Computed values

Si-centred dangling bond with O₂Si back-bonds near the interface of SiO2 on Si(001), model #2, 0.9 Å into the amorphous SiO2 from interface 1, total charge 0, reaction: Si• + NH3 → Si-NH2 + H / r2SCAN+rVV10 (remark: one path at one site in one model; the bonds that change differ from those named; the released atom ends up bonded, not free; not checked against measurements) / energy of the transition state relative to the neutral dangling bond alone and NH3 in the gas 0.28 eV